compound & symmetry & system & method & remark & result \\
\hline
SnS-type SiGeSe$_2$ monolayer, SiSe side up and GeSe side down & - & fixed-lattice uniform reversal & r2SCAN+rVV10 & not checked against measurements; the gap closes away from the polar form, so it's sensitive to the k-mesh & E$_{barrier}$ (polarization switching) 686.65 meV per 4-atom cell \\
fragmentation of surface-bound Mo(NH2)(CO)4 into surface-bound Mo(CO)4 and NH2 on the (001) face of beta-Mo2N terminated by molybdenum and nitrogen & - & - & RPBE//rev-vdW-DF2 & this method puts whole depositions too far uphill; a ligand is bound by another atom than usual; a bond is so stretched that an adsorbate may be little more than its pieces & energy of reaction with all species adsorbed separately 0.79 eV \\
MoO2Cl2 adsorbed on bare zinc-blende ZnS(110) & - & coverage 0.82 per nm², intact & r2SCAN+rVV10 & - & E$_{def}$(surface) 0.38 eV; ΔE$_{def}$ of the adsorbate 0.81 eV; ΔE$_{int}$ of the deformed adsorbate and slab -2.39 eV; nonlocal dispersion component of E$_{ads}$ -0.38 eV; ΔZPE_ads 0.02 eV; ω$_{max}$ of the adsorbate (harmonic) 944 1/cm \\
an O vacancy near the interface of SiO2 on Si(001) (model 3) & - & 0.1 Å into the amorphous SiO2 from interface 1, total charge 0, reaction: Si-Si + NH3 → Si-NH2 + H-Si & RPBE & one path at one site in one model; the bonds that change differ from those named; not checked against measurements & relative energy of the initial state (zero: separated neutral site and NH$_3$ gas molecule) 0.97 eV; relative energy of the transition state (zero: separated neutral site and NH$_3$ gas molecule) 2.87 eV; E$_{FS}$ − E(site⁰) − E(NH$_3$, gas) 0.94 eV \\
V_O near the a-SiO$_2$/1L-MoS$_2$ interface & - & layer: amorphous SiO$_2$, distance from interface 1: 4.1 Å, bonded atoms: 2 Si & HSE06+D3(BJ) & one site in one model & net spin magnetic moment in charge state +2 0.00 μ_B; minimum silicon–silicon separation across the vacancy in the +2 charge state 4.64 Å \\
monoclinic zirconium(IV) oxide & P2$_1$/c, monoclinic & Cd$_{\mathrm{Zr}}$, total spin moment of 1 μB in the -1 charge state and 0 μB in the -2 charge state & HSE06 + one-dimensional multiphonon theory & one charge is never the lowest (negative U); the carrier changes its orbital on the way; the host also self-traps holes; from an extrapolated curve; near or past the s-wave limit, so it only shows fast capture; such values missed their lab check badly, and real capture can be far faster & hole capture cross section by direct multiphonon emission at room temperature for the defect in charge state -2 1e-13 cm²; hole capture cross section by direct multiphonon emission at 150 K for the defect in charge state -2 2.2e-13 cm²; hole capture cross section by direct multiphonon emission at 450 K for the defect in charge state -2 6.1e-14 cm²; direct multiphonon hole capture coefficient at room temperature for the defect in charge state -2 6.5e-07 cm³/s; thermal activation energy of σ$_p$ near 300 K, hole capture by the defect in charge state -2 -0.03 eV \\
wurtzite gallium mononitride & P6$_3$mc, hexagonal & F$_{\mathrm{N}}$–F$_{\mathrm{N}}$ pair, charge +1, spin 1/2, about C1 symmetry, nucleus: Ga with 4 N at 1.94 to 1.95 Å, 3.2 Å from the atom with the most spin & PBEsol on HSE06 geometries & this charge is never the stable one & C$_Q$(⁶⁹Ga) 3.69 MHz; site spin magnetisation (Voronoi-cell integration) 0.011 electrons \\
transfer of one oxygen atom from HCOOH* to the surface, leaving CHOH*, on Ru(10$\bar{1}$5) initially covered with 1.8 Cp rings/nm² & - & cell cross-section 1.69 nm^2 & rev-vdW-DF2 & not checked against measurements & energy of reaction with all species adsorbed separately -0.90 eV \\